First-principles data

We ran r2SCAN on HSE06 geometries on Pb on Al's site in α-Al2O3 (space group R-3c) (charge 0, spin 1/2, about C3 symmetry, nucleus: Al with 6 O at 1.88 to 1.96 Å, 2.96 Å from the atom with the most spin) (remark: the isotropic part lacks core polarization) and found that its isotropic component of the aluminum-27 hyperfine interaction is -2.93 MHz and its ²⁷Al anisotropic hyperfine constant b (A∥ = a + 2b) is 0.36 MHz.
We ran DD-PBE0 on HSE06 geometries on a defect pair of lithium replacing aluminum and silicon replacing aluminum in wurtzite aluminum nitride (charge 0, spin 1/2, about C1 symmetry, nucleus: Al with 4 N at 1.86 to 1.92 Å, 1.88 Å from the atom with the most spin) (remark: the isotropic part lacks core polarization) and found that its isotropic component of the aluminum-27 hyperfine interaction is -28.4 MHz and its ²⁷Al anisotropic hyperfine constant b (A∥ = a + 2b) is 1.20 MHz.